Computed values

C_O-H complex near the a-SiO₂/a-InGaZnO₄ interface, 4.0 Å into the a-InGaZnO₄ from interface 1 / HISS (remark: one site in one model; the glass itself may hold the carrier; the passivant doesn't stay bonded at the defect; includes a wider rearrangement of the stack; an unsure charge correction; its depth differs with its charge; the same calculation in HSE06 missed its lab check) / Et − Ev (+7/+5), a-InGaZnO₄ 3.07 eV